MgAgHf2Zr2Pd2 [P4mm], 3 + 3 superlattice / PBEsol / volume: 18.9 Å³/atom
K2CAs2 [C2/m] / LDA / hole mass (harmonic mean over directions): 1.194 m_e
SnPbO₂ [Pmn2₁, #31], superlattice, 2/2 stacking / HSE06 (remark: doubtful) / hole mass (harmonic mean over directions): 1.087 m_e
LiCoIrSi [R3̄m, #166], superlattice, 2/2 stacking / SevenNet-0 (machine-learned potential) / formation energy: -0.53 eV/atom
CdHgSe₂ [R3̄m, #166] / PBEsol / formation energy: -0.28 eV/atom
Zr₂Ti₂Mn₃Rh [P4/mmm, #123], superlattice, 4/4 stacking / PBEsol (remark: doubtful: it relaxed to a cell whose proportions differ from the given one's by over 8%) / calculated band gap: 0.00 eV
VMo2 [P-3m1] / PBEsol / formation energy: -0.12 eV/atom
CuAl2-type Ta₂Ni / LDA / reflectance at 589 nm: 59.25 % / refractive index at 589 nm: 3.009 / extinction coefficient at 589 nm: 3.670 / refractive index at 193 nm: 1.426 / extinction coefficient at 193 nm: 2.176